| compound | symmetry | functional | number of interstitial electrons per formula unit |
|---|---|---|---|
| tetragonal LaMg$_8$Ag$_4$ | I4/mmm | r²SCAN | 0.30 |
| tetragonal La$_4$Y$_5$ | I4/mmm | r²SCAN | 0.17 |
| YPd3Al9 | R32 | r²SCAN | 0.49 |
| tetragonal Sc$_4$Zr$_5$ | I4/mmm | r²SCAN | 0.08 |
| Sc3Hf | Pmm2 | r²SCAN | 0.16 |
| monoclinic LaMg$_9$Ag$_3$ | C2/m | r²SCAN | 0.30 |
| Y4CuAg | P4/mmm | r²SCAN | 0.39 |
| Ti3Cu2Au2 | I4/mmm | r²SCAN | 0.10 |
| tetragonal Zr$_6$CoNi | I4/mmm | r²SCAN | 0.22 |
| YMg4Pt | Pmma | r²SCAN | 0.22 |
| rhombohedral Sc$_8$C$_3$NS$_3$ | R$\bar{3}$m | r²SCAN | 0.30 |
| tetragonal Ca$_2$Pd | I4/mcm | r²SCAN | 0.14 |
| rhombohedral Sc$_2$HfZr$_4$ | R3m | r²SCAN | 0.13 |
| tetragonal Eu$_2$ZnAl$_7$ | P4mm | r²SCAN | 0.55 |
| cubic Gd$_6$Zn$_{23}$ | Fm$\bar{3}$m | r²SCAN | 0.07 |
| Hf2Zr3Zn | P4/mmm | r²SCAN | 0.23 |
| tetragonal TiPdCd | P4/nmm | r²SCAN | 0.06 |
| tetragonal Y$_5$Rh$_2$Ge | I4/mcm | r²SCAN | 0.08 |
| orthorhombic SrMg$_7$Ag$_5$ | Imm2 | r²SCAN | 0.10 |
| monoclinic BaMg$_9$Au$_3$ | C2/m | r²SCAN | 0.35 |
| tetragonal Zr$_2$AgAu | P4mm | r²SCAN | 0.17 |
| triclinic La$_4$Pd$_9$Al$_{24}$ | P$\bar{1}$ | r²SCAN | 2.05 |
| orthorhombic BaMg$_7$Ag$_5$ | Imm2 | r²SCAN | 0.13 |
| Sr5Pd2Ag | I4/mcm | r²SCAN | 0.07 |